Calculated properties

Formula & Space group & System & Method & Result \\
\hline
TaMoMn₃Si & P6₃mc, No. 186 & - & r2SCAN & enthalpy of formation -0.25 eV atom⁻¹ \\
cubic zirconium oxide sulfide & - & (221) slab & r2SCAN+rVV10 & γ_surf 1.16 J m-2 \\